{"formula": "amorphous Al2O3 with 7.2 OH per nm²", "case": "C atom (in C12H31MoN4; bonded to 3 H and C; one of 6 alike) of reacted Mo(NtBu)2(NMe2)2 (turned into C12H31MoN4 (with H from the slab, on O)), coverage 0.45 per nm²", "xc": "r²SCAN ΔSCF on r²SCAN+rVV10 geometries", "remark": "its lab check passed, but had no case like this; one small patch, and a learned potential made the glass; the surface is metastable, as it has a lower form; other products may be lower", "BE(C 1s) relative to E_vac of the surface prior to adsorption (single-line experimental calibration) [eV]": 290.40}
{"formula": "amorphous HfO2 surface at a coverage of 6.7 F atoms per nm²", "case": "C atom (bonded to H, O and 2 C) of intact adsorbed iPrOH, coverage 0.84 per nm²", "xc": "HSE06 ΔSCF on r²SCAN+rVV10 geometries", "remark": "its lab check passed, but had no case like this; one small patch, and a learned potential made the glass; the surface is metastable, as it has a lower form; a bond of the surface opens", "BE(C 1s) relative to E_vac of the surface prior to adsorption (single-line experimental calibration) [eV]": 292.65}
{"formula": "α-cristobalite SiO2 (101) with silanol number α_OH = 4.9 nm⁻² (single silanols)", "case": "C atom (in a molecule with no bond to the surface; bonded to 2 H, O and C; one of 3 alike) of intact adsorbed Sb(OEt)3, coverage 0.61 per nm²", "xc": "PBEsol ΔSCF on r²SCAN+rVV10 geometries", "remark": "its lab check passed, but had no case like this; less sure, as electrons probably drifted into a level that the hole pulls down", "BE(C 1s) relative to E_vac of the surface prior to adsorption (single-line experimental calibration) [eV]": 291.96}
{"formula": "clean W(110)", "case": "C atom (in CH2; bonded to 2 H, and to 3 W of the surface) of the adsorbed product of the step Me* → CH2* + H* (earlier: Me is adsorbed alone), coverage 0.88 per nm²", "xc": "PBEsol ΔSCF on r²SCAN+rVV10 geometries", "remark": "its lab check passed, but had no case like this; the product may have lower forms", "C 1s core-level binding energy relative to E_F (calibrated against one experimental peak) [eV]": 283.77}